{"compound": "trigonal AsCaMg2P", "space_group": "P3m1, trigonal", "method": "r2SCAN meta-GGA", "hole mass (harmonic mean over directions) [m_e]": 0.351, "shear modulus (Hill average) [GPa]": 43.34, "Young's modulus (Hill average) [GPa]": 104.3, "elastic constant C11 [GPa]": 120.3, "elastic constant C12 [GPa]": 38.21}
{"compound": "Au3GeS4", "space_group": "I-42m", "method": "r2SCAN meta-GGA", "density of states within about 0.2 eV of the Fermi level [states/eV per atom]": 0.592}